- rhombohedral GaAuSSe in R3m: PBE+D3(BJ) (remark: doubtful) ⟨d<sub>NN</sub>⟩ (Ga site, 7-fold coordination) 2.932 Å